Simulation summary

compound  space group  method  remark  alloy formation enthalpy from the P321 parent compounds Li₂SnF₆ and Li₂SiF₆ [meV/atom]
Li6SnSi2F18  P3  PBEsol+D3  doubtful: it includes the strain energy of another functional's geometry  2.990